Computed values

LaScAu (P4/nmm, no. 129) / DFT-r2SCAN / interband part of Im ε(ω) at a photon energy of 0.5 eV: 33 / interband part of Im ε(ω) at a photon energy of 0.75 eV: 21 / interband part of Im ε(ω) at a photon energy of 1 eV: 19 / interband part of Im ε(ω) at a photon energy of 1.25 eV: 21 / interband part of Im ε(ω) at a photon energy of 1.5 eV: 22 / interband part of Im ε(ω) at a photon energy of 2 eV: 23
CaYSc2 (P4mm, no. 99) / DFT-r2SCAN / interband part of Im ε(ω) at a photon energy of 0.5 eV: 30 / interband part of Im ε(ω) at a photon energy of 0.75 eV: 38 / interband part of Im ε(ω) at a photon energy of 1 eV: 37 / interband part of Im ε(ω) at a photon energy of 1.25 eV: 32 / interband part of Im ε(ω) at a photon energy of 1.5 eV: 24 / interband part of Im ε(ω) at a photon energy of 2 eV: 14
LaPdGa2Ge (Imm2, no. 44) / DFT-r2SCAN / interband part of Im ε(ω) at a photon energy of 0.5 eV: 6.4 / interband part of Im ε(ω) at a photon energy of 0.75 eV: 33 / interband part of Im ε(ω) at a photon energy of 1 eV: 41 / interband part of Im ε(ω) at a photon energy of 1.25 eV: 39 / interband part of Im ε(ω) at a photon energy of 1.5 eV: 28 / interband part of Im ε(ω) at a photon energy of 2 eV: 23
Ca2MgCu4Ge3 (P-4m2) / DFT-r2SCAN / interband part of Im ε(ω) at a photon energy of 0.5 eV: 69 / interband part of Im ε(ω) at a photon energy of 0.75 eV: 33 / interband part of Im ε(ω) at a photon energy of 1 eV: 21 / interband part of Im ε(ω) at a photon energy of 1.25 eV: 20 / interband part of Im ε(ω) at a photon energy of 1.5 eV: 14 / interband part of Im ε(ω) at a photon energy of 2 eV: 8.9
KCu4As2 (R-3m, no. 166) / DFT-r2SCAN / interband part of Im ε(ω) at a photon energy of 0.5 eV: 12 / interband part of Im ε(ω) at a photon energy of 0.75 eV: 10 / interband part of Im ε(ω) at a photon energy of 1 eV: 5.3 / interband part of Im ε(ω) at a photon energy of 1.25 eV: 3.0 / interband part of Im ε(ω) at a photon energy of 1.5 eV: 2.1 / interband part of Im ε(ω) at a photon energy of 2 eV: 8.0
Ca2LaPt2 (P21/m, no. 11) / DFT-r2SCAN / interband part of Im ε(ω) at a photon energy of 0.5 eV: 50 / interband part of Im ε(ω) at a photon energy of 0.75 eV: 39 / interband part of Im ε(ω) at a photon energy of 1 eV: 32 / interband part of Im ε(ω) at a photon energy of 1.25 eV: 24 / interband part of Im ε(ω) at a photon energy of 1.5 eV: 17 / interband part of Im ε(ω) at a photon energy of 2 eV: 11
YPdPtAl (P-6m2, no. 187) / DFT-r2SCAN / interband part of Im ε(ω) at a photon energy of 3 eV: 10 / interband part of Im ε(ω) at a photon energy of 5 eV: 5.7
Hf5Ga3 (P63/mcm, no. 193) / DFT-r2SCAN / interband part of Im ε(ω) at a photon energy of 0.5 eV: 30 / interband part of Im ε(ω) at a photon energy of 0.75 eV: 26 / interband part of Im ε(ω) at a photon energy of 1 eV: 28 / interband part of Im ε(ω) at a photon energy of 1.25 eV: 29 / interband part of Im ε(ω) at a photon energy of 1.5 eV: 25 / interband part of Im ε(ω) at a photon energy of 2 eV: 24
ordered Nb3In0.25Ga0.75 (Pmmm, no. 47) / DFT-r2SCAN / interband part of Im ε(ω) at a photon energy of 0.5 eV: 132 / interband part of Im ε(ω) at a photon energy of 0.75 eV: 62 / interband part of Im ε(ω) at a photon energy of 1 eV: 28 / interband part of Im ε(ω) at a photon energy of 1.25 eV: 31 / interband part of Im ε(ω) at a photon energy of 1.5 eV: 28 / interband part of Im ε(ω) at a photon energy of 2 eV: 27
La3In2Ga (P-3m1, no. 164) / DFT-r2SCAN / interband part of Im ε(ω) at a photon energy of 0.5 eV: 11 / interband part of Im ε(ω) at a photon energy of 0.75 eV: 33 / interband part of Im ε(ω) at a photon energy of 1 eV: 53 / interband part of Im ε(ω) at a photon energy of 1.25 eV: 46 / interband part of Im ε(ω) at a photon energy of 1.5 eV: 37 / interband part of Im ε(ω) at a photon energy of 2 eV: 24
Cu2TiIn (P63/mmc, no. 194) / DFT-r2SCAN / interband part of Im ε(ω) at a photon energy of 0.5 eV: 23 / interband part of Im ε(ω) at a photon energy of 0.75 eV: 24 / interband part of Im ε(ω) at a photon energy of 1 eV: 32 / interband part of Im ε(ω) at a photon energy of 1.25 eV: 28 / interband part of Im ε(ω) at a photon energy of 1.5 eV: 27 / interband part of Im ε(ω) at a photon energy of 2 eV: 19
rock-salt NdSb / r2SCAN+rVV10 / interband part of Im ε(ω) at a photon energy of 3 eV: 11 / interband part of Im ε(ω) at a photon energy of 5 eV: 9.5
Ca5Pt4Au (P4/mmm, no. 123) / DFT-r2SCAN / interband part of Im ε(ω) at a photon energy of 3 eV: 5.0 / interband part of Im ε(ω) at a photon energy of 5 eV: 4.1
La2AgZn3Al4 (P-4m2, no. 115) / DFT-r2SCAN / interband part of Im ε(ω) at a photon energy of 3 eV: 15 / interband part of Im ε(ω) at a photon energy of 5 eV: 8.2
TmCu4Al8 (I4/mmm, no. 139) / DFT-r2SCAN / interband part of Im ε(ω) at a photon energy of 3 eV: 21 / interband part of Im ε(ω) at a photon energy of 5 eV: 6.3
LaNiCN (P4/nmm, no. 129) / DFT-r2SCAN / interband part of Im ε(ω) at a photon energy of 3 eV: 10 / interband part of Im ε(ω) at a photon energy of 5 eV: 5.3
ordered VW0.8Mo0.2 (P4/mmm, no. 123) / DFT-r2SCAN / interband part of Im ε(ω) at a photon energy of 3 eV: 21 / interband part of Im ε(ω) at a photon energy of 5 eV: 21
ordered Hf0.5Zr0.5Sb0.5P0.5 (P-3m1, no. 164) / DFT-r2SCAN / interband part of Im ε(ω) at a photon energy of 0.5 eV: 56 / interband part of Im ε(ω) at a photon energy of 0.75 eV: 42 / interband part of Im ε(ω) at a photon energy of 1 eV: 33 / interband part of Im ε(ω) at a photon energy of 1.25 eV: 28 / interband part of Im ε(ω) at a photon energy of 1.5 eV: 24 / interband part of Im ε(ω) at a photon energy of 2 eV: 15
YTiP (P4/nmm, no. 129) / DFT-r2SCAN / interband part of Im ε(ω) at a photon energy of 3 eV: 10 / interband part of Im ε(ω) at a photon energy of 5 eV: 9.0
MgRh2Zn2Ga2 (R-3m) / DFT-r2SCAN / interband part of Im ε(ω) at a photon energy of 3 eV: 13 / interband part of Im ε(ω) at a photon energy of 5 eV: 7.2
Ni3Pd (I4/mmm) / DFT-r2SCAN / interband part of Im ε(ω) at a photon energy of 3 eV: 8.2 / interband part of Im ε(ω) at a photon energy of 5 eV: 5.0
TiTaCo2 (P4/mmm, no. 123) / DFT-r2SCAN / interband part of Im ε(ω) at a photon energy of 3 eV: 23 / interband part of Im ε(ω) at a photon energy of 5 eV: 12
Ba2AuGeSi2 (Fmmm, no. 69) / DFT-r2SCAN / interband part of Im ε(ω) at a photon energy of 0.5 eV: 8.8 / interband part of Im ε(ω) at a photon energy of 0.75 eV: 20 / interband part of Im ε(ω) at a photon energy of 1 eV: 23 / interband part of Im ε(ω) at a photon energy of 1.25 eV: 17 / interband part of Im ε(ω) at a photon energy of 1.5 eV: 14 / interband part of Im ε(ω) at a photon energy of 2 eV: 15
ZrTa2Al (P4mm, no. 99) / DFT-r2SCAN / interband part of Im ε(ω) at a photon energy of 0.5 eV: 34 / interband part of Im ε(ω) at a photon energy of 0.75 eV: 40 / interband part of Im ε(ω) at a photon energy of 1 eV: 31 / interband part of Im ε(ω) at a photon energy of 1.25 eV: 32 / interband part of Im ε(ω) at a photon energy of 1.5 eV: 26 / interband part of Im ε(ω) at a photon energy of 2 eV: 26